At the DFT-r2SCAN level, Pt2Zn4GaAl (P-6m2) shows a total DOS at the Fermi energy calculated with SOC of 0.20 per eV per atom.
At the DFT-r2SCAN level, cubic AlPtIrMg (#216) shows a total DOS at the Fermi energy calculated with SOC of 0.31 per eV per atom and a cohesive energy per atom with spin-orbit coupling (SOC) of 5.05 eV/atom.